DFT results

| formula | space group | method | remark | formation energy [eV per atom] |
|---|---|---|---|---|
| WZr2S3Se3 | P3m1 | LAK | doubtful: it includes the strain energy of another functional's geometry | -1.1 |
| InGa3AlSb5 | R3m | GAM | - | 0.0 |